DFT results

[r2SCAN+rVV10] BaAlSbS4 [P21/m]: Al–S nearest-neighbor distance = 2.18 Å, Sb–S nearest-neighbor distance = 2.48 Å, Ba–S nearest-neighbor distance = 3.05 Å
[r2SCAN meta-GGA] Cu2PS3 [Imm2, No. 44]: P–S nearest-neighbor distance = 2.10 Å, Cu–S nearest-neighbor distance = 2.30 Å
[r2SCAN meta-GGA] CaY2Cu4Ga2 [C2/m, No. 12]: Cu–Ga nearest-neighbor distance = 2.49 Å, Ca–Cu nearest-neighbor distance = 2.85 Å, Y–Cu nearest-neighbor distance = 2.93 Å
[r2SCAN meta-GGA] TiNi [I4/mmm]: Ti–Ni nearest-neighbor distance = 2.44 Å, shortest Ti–Ti bond length = 2.64 Å